Formula	Space group	Case	Functional	Remark	Result
TlNaPb2I6	P4/mmm	-	PBEsol	-	volume 48 Å^3/atom
rhombohedral CaMn2B2O7	No. 155	-	PBE+U	-	total magnetic moment per atom 0.7 μB/atom
monoclinic InAl2N3	No. 9	-	PBEsol	-	calculated bandgap energy 2.0 eV
tetragonal MoOS	No. 129	-	PBE+D3(BJ)	-	compression modulus 85 GPa
orthorhombic ScNbH2	No. 47	under uniaxial strain of +0.8% in the [100] direction	PBE	without LO-TO splitting	highest optical phonon frequency at Γ 1397 1/cm
tetragonal Ba3HfNb2O9	No. 123	-	MACE-MPA-0 (machine-learned potential)	-	volume 15 Å^3/atom
Zn2HfSnO6	R3	-	SevenNet-l3i5 (machine-learned potential)	-	compression modulus 163 GPa
tetragonal SnSiC2	No. 115	+1% (100) biaxial strain, out-of-plane dimension fixed	GW (G0W0@PBE)	-	calculated bandgap energy 1.6 eV